compound	space group	case	method	remark	result
orthorhombic Mg2InPN4	Pmn21	N vacancy (VN), site 4b, x/a = 0.21, y/b = 0.82, z/c = 0.1	hybrid DFT (HSE06)	-	transition level above valence band (+3/+2) 0.51 eV; transition level below conduction band (+3/+2) 2.71 eV; transition level above valence band (+2/+1) 0.52 eV; transition level below conduction band (+2/+1) 2.69 eV; transition level above valence band (+1/0) 2.38 eV; transition level below conduction band (+1/0) 0.83 eV
maricite-type AgMgVO4	-	Sr replacing Ag (Sr_Ag)	hybrid DFT (HSE06)	-	transition level above valence band (+1/0) 2.49 eV; transition level below conduction band (+1/0) 1.32 eV
tetragonal Mg3CdTe4	P-4m2	Mg vacancy (VMg), Wyckoff 2f, x = 0.5, y = 0.5, z = 0.25, most favourable chemical potentials for this defect	r2SCAN+rVV10 with HSE06 band edges	-	formation energy with Fermi level at valence band top (charge +4) 1.86 eV; formation energy with Fermi level at valence band top (charge +3) 1.27 eV; formation energy with Fermi level at valence band top (charge +2) 1.15 eV; formation energy with Fermi level at valence band top (charge 0) 2.46 eV; formation energy with Fermi level at valence band top (charge -1) 2.84 eV; formation energy with Fermi level at valence band top (charge -2) 4.18 eV
SrCuInS3	P21/m	Mg on Cu's site, in the growth that favours it most	r2SCAN with HSE06 band edges	further charges may be stable	formation energy with Fermi level at valence band top (charge +1) 0.03 eV; formation energy with Fermi level at valence band top (charge -1) 3.38 eV